Ti₃Co₅Ni₁₅P₆ (R3m, No. 160) / r2SCAN / E_f: -0.51 eV atom⁻¹
Na₂Zr₅Se₈ (C2/m, No. 12) / r2SCAN, from the optical spectrum / free-carrier plasma energy: 3.26 eV
Sr₂CuZnSi₂ (P6̄m2, No. 187) / PBEsol / net magnetization: 0.00 μB/atom
Lu₂BiCl₂ (P3̄m1, No. 164) / r2SCAN+rVV10 / V/N: 26.7 A^3/atom
BaBr₂O₄ (C2/m, No. 12) / HSE06 / theoretical smallest direct band-gap energy Eg,dir: 3.61 eV
La₂Ru₄BP₃ (P4mm, No. 99) / r2SCAN / V/N: 17.2 A^3/atom
RaPd₂P₂ (P4/mmm, No. 123) / PBEsol with the coupling to phonons / Sommerfeld constant γ: 3.48 mJ/(mol K²)
Cs₂LiNbS₄ (P1̄, No. 2) / r2SCAN+rVV10 / net magnetization: 0.00 μB/atom
Ti₃O₄F₂ (P4/mmm, No. 123) / r2SCAN+rVV10 / V/N: 10.5 A^3/atom
Lu₄GeC₂Sb (P6̄m2, No. 187) / r2SCAN+rVV10 / V/N: 19.3 A^3/atom
KScS2 (R-3m) / the Bethe-Salpeter equation (on r2SCAN's bands) / Bethe-Salpeter binding energy Eb of the first singlet exciton: 0.512 eV / first bright exciton energy above S1: 64 meV / energy spacing from the lowest singlet exciton (S1) to the first nondark one: 64 meV / first bright exciton's total oscillator strength: 4.76 per nm³ / oscillator strength of the first bright exciton along its strongest polarization direction: 7.1 per nm³ / singlet–triplet exchange splitting of the lowest exciton: 38.2 meV
rutile-type ZrO₂ (P4₂/mnm, No. 136) / r2SCAN / crystallographic density Dx: 5.31 g/cm^3 / E_hull (compound itself excluded from the hull): 62 meV/atom; vs lab value: ZrO2 (monoclinic, P21/c): density = 5.83 g/cm³